NaSrP (sodium strontium phosphide) (No. 189) | r2SCAN meta-GGA | zero-frequency permittivity ε(0) used in polaron modelling 15.8
orthorhombic perovskite NaSbO3 | r2SCAN meta-GGA | zero-frequency permittivity ε(0) used in polaron modelling 12.2
LuBi2O4I (No. 123) | r2SCAN meta-GGA | zero-frequency permittivity ε(0) used in polaron modelling 24.3
GaRhO3 (gallium rhodium oxide) (No. 33) | r2SCAN meta-GGA | zero-frequency permittivity ε(0) used in polaron modelling 13.4
Be4IBrF6 (No. 5) | r2SCAN meta-GGA | zero-frequency permittivity ε(0) used in polaron modelling 4.2
LiCaP (Pnma) | r²SCAN+rVV10 | zero-frequency permittivity ε(0) used in polaron modelling 16.1